Computed values

PdSeS (space group Pca2$_{1}$) by r²SCAN+rVV10 => r2SCAN+vdW average phonon linewidth-to-frequency ratio at room temperature 0.7 %, maximum-to-minimum directional phonon thermal conductivity ratio at room temperature from vdW-corrected r²SCAN 10.3, Λ$_{50}$ at room temperature (phonon BTE, r2SCAN) 69.1 nm, isotopically pure average lattice thermal conductivity at room temperature (r2SCAN, BTE) 12.73 W/mK, 4-phonon to total scattering rate ratio for heat-carrying modes (phonon BTE, r2SCAN, 300 K) 10 %, largest principal value of the lattice thermal conductivity tensor at room temperature from r²SCAN with van der Waals interactions 19.3 W/mK